DFT results

We ran DFT-r2SCAN on Co7Ir3 (Amm2) and found that its formation energy is 0.1 eV/atom.
When La3Ni2Zn (P2_1/c) is calculated with DFT-r2SCAN, the formation energy is -0.3 eV/atom.
We ran r²SCAN+rVV10 on Bi2TiO5 (Cmc2_1) and found that its formation energy is -2.1 eV/atom.
In the lab, As4O6 (Fd-3m) shows a formation enthalpy of -312.8 kcal/mol (cubic, senarmontite type, 298 K). We ran DFT-r2SCAN on arsenolite (As4O6) (Fd-3m) and found that its formation energy is -1.3 eV/atom.